- Mg3CaC8 (Immm, no. 71): DFT (r2SCAN) average distance from Ca to its 2 nearest neighbors 2.382 Å
- CaBa2SiO (C2/m, no. 12): DFT (r2SCAN) average distance from Ca to its 2 nearest neighbors 2.504 Å
- CaSr2Ba3F6 (C2/m, no. 12): DFT (r2SCAN) average distance from Ca to its 2 nearest neighbors 2.287 Å, average distance from Sr to its 2 nearest neighbors 2.411 Å